Simulation summary

With HSE06-D3(BJ)//r2SCAN+rVV10 with a CCSD(T) cluster correction, we obtain for the etch step (*O)3SiF + HF(g) + NH3(g) → (*O)2SiF2 + *OH + NH3(g) (HF breaking the Si-O back bond, with NH3 as the proton's relay) on (101) α-cristobalite SiO₂ bearing 4.9 NH₂ groups per nm² (1.63 nm² cell) (remark: not checked against measurements; a better way to the gas may need less; the surface is metastable, as it has a lower form) a desorption energy of the gaseous product of 0.30 eV.

Calculations on the etch step *TaF + *F → TaF2(g) (the Ta is an adatom, and takes F from the terrace) on F-covered Ta(110) (0.8 F atoms per nm² on the terrace) (1.23 nm² cell) with rev-vdW-DF2//r2SCAN+rVV10 (remark: not checked against measurements; the open-shell product is less sure) yield a desorption energy of the gaseous product of 5.16 eV.

Calculations on the etch step *RuCl2 + *Cl → RuCl3(g) (the Ru is an adatom, and takes Cl from the terrace) on RuAl(110) with 1.0 Cl per nm² on its terrace (1.00 nm² cell) with r2SCAN+rVV10 (remark: not checked against measurements; its electronic state is in doubt; r2SCAN+rVV10's magnetism here may be an artefact; the open-shell product is less sure) yield a desorption energy of the gaseous product of 4.78 eV.

Calculations on the reaction O-H* + O-GaEt2* → (O)2GaEt* + C2H6 (later ligand exchange; following O-H* + GaEt3 → O-GaEt2* + C2H6; the grafted Ga is bonded to two O of the surface) on amorphous InGaZnO₄ with 6.9×10¹⁴ OH/cm² (1.16 nm² cell) with HSE06-D3(BJ)//r2SCAN+rVV10 (remark: not checked against measurements; includes a rearrangement after desorption; one patch of a glass that a learned potential made) yield a desorption energy of the gaseous product of -0.89 eV.

Calculations on the reaction O-H* + (O)2Zr(NEtMe)2* → (O)3Zr(NEtMe)* + HNEtMe (later ligand exchange; following O-H* + Zr(NEtMe)4 → O-Zr(NEtMe)3* + HNEtMe and then O-H* + O-Zr(NEtMe)3* → (O)2Zr(NEtMe)2* + HNEtMe; the grafted Zr is bonded to four O of the surface) on hydroxylated monoclinic-phase ZrO₂(-111) at 4.5 bridging OH per nm² (1.33 nm² cell) with r2SCAN+rVV10 (remark: not checked against measurements; may be largely strain) yield a desorption energy of the gaseous product of 1.53 eV.

With RPBE//r2SCAN+rVV10, we obtain for the etch step (*N)SiF3 + Cl(g) → *N• + SiClF3(g) (Cl• breaking the last Si-N back bond, from the Si side; once the site has reacted with 2 HF) on F/NH-terminated β-Si₃N₄(0001) (6.0 F/nm², 6.0 NH/nm²) (1.50 nm² cell) (remark: not checked against measurements) a desorption energy of the gaseous product of -0.14 eV.

With HSE06-D3(BJ)//r2SCAN+rVV10, we obtain for the ligand transfer F* + BBr3 → Br* + BFBr2, which hands Br to a top In atom (originally bonded to 6 F) on InF₃ (01-12) (1.17 nm² cell) (remark: not checked against measurements; includes a rearrangement after desorption) a desorption energy of the gaseous product of 0.07 eV.